Calculated properties

Crystal  System  Functional  Remark  Segregation energy relative to a substitutional site in bulk WSi$_{2}$ (negative = favorable segregation) [eV]
WSi$_{2}$ (C11b) (211) twin boundary with C on Si sites  solute replacing Si at 0.2 Å from the GB plane, coverage of 1 atom per 0.85 nm²  DFT (r2SCAN)  not checked against measurements; the solute relaxes over 1 Å off that site  -0.58
P-for-Si substitution at the CSL interface of tetragonal WSi$_{2}$(110) and TiN(111) (Ti-terminated)  substitutional at the most loosely packed Si site, 0.71 nm² per solute, 4:9 supercell matching, rotation 0.2°, in-plane strain in TiN of 1.2% and 0.4%  DFT (r2SCAN)  not checked against measurements; an idealized interface, with no sites tried inside the TiN  -0.33